Measurements on TiB (Pnma) find a Debye temperature of 662 K (calorimetric, traces of TiB2, low-temperature specific heat). We ran r2SCAN on Bf-TiB and found that its transverse speed of sound in a polycrystal is 6.613 km/s and its elastic Debye temperature is 983.3 K.

When tetragonal Fe2Ni3Cu (space group P4/mmm, no. 123) is calculated with PBEsol, the transverse speed of sound in a polycrystal is 3.198 km/s and the elastic Debye temperature is 481.7 K.

When monoclinic GaAlP2 (space group P2/m, no. 10) is calculated with PBEsol, the transverse speed of sound in a polycrystal is 3.825 km/s and the elastic Debye temperature is 461.1 K.

We ran HISS on triclinic ZnLuGaSe2STe (space group P1, no. 1) and found that its transverse speed of sound in a polycrystal is 1.429 km/s and its elastic Debye temperature is 157.8 K.

We ran PBEsol on monoclinic SrCa4O5 (space group C2/m, no. 12) and found that its transverse speed of sound in a polycrystal is 4.383 km/s and its elastic Debye temperature is 596.5 K.

When TaMo2Pt (space group Ama2) is calculated with PET-MAD-S 1.6 (machine-learned potential), the transverse speed of sound in a polycrystal is 2.326 km/s and the elastic Debye temperature is 308.2 K.

We ran PET-OMAD-S (machine-learned potential) on trigonal Hf3ZrIn2 (space group P-3m1, no. 164) and found that its transverse speed of sound in a polycrystal is 2.099 km/s and its elastic Debye temperature is 252.1 K.

When triclinic HgGaAlTeS2Se (space group P1, no. 1) is calculated with SevenNet-l3i5+D3(BJ) (machine-learned potential), the transverse speed of sound in a polycrystal is 1.734 km/s and the elastic Debye temperature is 196.2 K.

When orthorhombic SrMgLa2 (space group Pmm2, no. 25) is calculated with HSE06, the transverse speed of sound in a polycrystal is 1.534 km/s and the elastic Debye temperature is 151.2 K.

We ran HSE12 on monoclinic ZnBr3 (space group C2, no. 5) and found that its transverse speed of sound in a polycrystal is 0.981 km/s and its elastic Debye temperature is 96.99 K.

When triclinic CsRb2K3TeS2Se3 (space group P1, no. 1) is calculated with PET-MAD-S 1.6 (machine-learned potential), the transverse speed of sound in a polycrystal is 1.633 km/s and the elastic Debye temperature is 161.0 K.

When rhombohedral Al7P2As3Sb2 (space group R3m, no. 160) is calculated with PBEsol, the transverse speed of sound in a polycrystal is 3.212 km/s and the elastic Debye temperature is 370.0 K.

We ran PET-OMAD-S (machine-learned potential) on hexagonal TiCuAg (space group P63/mmc, no. 194) and found that its transverse speed of sound in a polycrystal is 2.324 km/s and its elastic Debye temperature is 318.2 K.

When monoclinic AlGaO3 (space group C2/m, no. 12) is calculated with PET-OMAD-S (machine-learned potential), the transverse speed of sound in a polycrystal is 4.216 km/s and the elastic Debye temperature is 648.0 K.

We ran PBEsol on triclinic ZnInAlSe3Te (space group P1, no. 1) and found that its transverse speed of sound in a polycrystal is 1.980 km/s and its elastic Debye temperature is 219.9 K.

When rhombohedral SrSiF (space group R-3m, no. 166) is calculated with PBEsol, the transverse speed of sound in a polycrystal is 3.242 km/s and the elastic Debye temperature is 397.0 K.

We ran PBEsol on monoclinic HgTl2PbCl4 (space group C2/m, no. 12) and found that its transverse speed of sound in a polycrystal is 1.045 km/s and its elastic Debye temperature is 112.9 K.

When orthorhombic Y2Sc2As3S (space group Cmmm, no. 65) is calculated with PET-OMAD-S (machine-learned potential), the transverse speed of sound in a polycrystal is 3.204 km/s and the elastic Debye temperature is 382.1 K.

When orthorhombic In6P5Sb (space group C222, no. 21) is calculated with PBEsol, the transverse speed of sound in a polycrystal is 2.431 km/s and the elastic Debye temperature is 270.1 K.

When monoclinic Ra4SO3 (space group C2/m, no. 12) is calculated with PET-MAD-S 1.6+D3(BJ) (machine-learned potential), the transverse speed of sound in a polycrystal is 1.537 km/s and the elastic Debye temperature is 170.3 K.

We ran Stillinger-Weber (force field) on tetragonal Zn4SeS2Te (space group I-4, no. 82) and found that its transverse speed of sound in a polycrystal is 2.687 km/s and its elastic Debye temperature is 315.6 K.

When MgIn3Ga2O8 (space group Imm2) is calculated with MACE-MPA-0 (machine-learned potential), the transverse speed of sound in a polycrystal is 3.042 km/s and the elastic Debye temperature is 435.2 K.

We ran PBEsol on tetragonal Co5Ni (space group P4/mmm, no. 123) and found that its transverse speed of sound in a polycrystal is 3.581 km/s and its elastic Debye temperature is 544.6 K.

We ran LDA on cubic Al4PN3 (space group Pm-3m, no. 221) and found that its transverse speed of sound in a polycrystal is 6.724 km/s and its elastic Debye temperature is 1018 K.